DFT results

DFT (r2SCAN) run on TiGeTe (No. 129) finished: E_f = -0.62 eV/atom
r2SCAN, of the electrons alone, at long wavelengths run on AgY₂LiO₄ (No. 5) finished: real part of the refractive index = 2.066, linear birefringence = 0.066
hybrid DFT (HSE06) run on AgBa2PF2 (P63/mmc) finished: calculated min. direct gap = 1.64 eV
DFT (r2SCAN) run on BeScSi (No. 194) finished: magnetization M = 0.00 μB/atom
DFT (r2SCAN) run on fluorite-type Ga₂Pt finished: E_f = -0.64 eV/atom
DFT (r2SCAN) run on PbUO2F4 (P-3m1) finished: density ρ = 6.57 g/cc, E_hull (compound itself excluded from the hull) = 84 meV atom⁻¹, atomization energy per atom = 5.25 eV/atom
r2SCAN with independent particles and G0W0's gap, where absorption reaches 1 per μm run on La₃Ba₂P₃H₄ (No. 139) finished: E(α = 1 μm⁻¹) = 0.52 eV
DFT (r2SCAN) run on Ca₄LiSb₂N (No. 119) finished: magnetization M = 0.00 μB/atom